Calculated properties

r2SCAN run on Ba2CuS3 (space group Cmc21) finished: calculated band-gap energy = 0.00 eV
HSE06 run on cubic MgBa2SeO6 (space group No. 225) finished: calculated band-gap energy = 2.65 eV